{"compound": "TlLiSSe", "space_group": "Cc, no. 9", "method": "DFT (PBEsol)", "compression modulus [GPa]": 33}
{"compound": "Sc4O4I3Br", "space_group": "Cm", "method": "r2SCAN+D3(BJ)-ATM", "mean atomic volume [A^3/atom]": 21.8}
{"compound": "SiSSe", "space_group": "Ima2, no. 46", "system": "at a pressure of 8 GPa", "method": "HSE06+D3", "lowest optical-branch frequency at the BZ center (negative for an imaginary mode) [cm^-1]": 117.8}
{"compound": "chalcopyrite SnZnSb2", "system": "-1% uniaxial deformation along [110]", "method": "DFT (PBEsol)", "mean atomic volume [A^3/atom]": 30.9}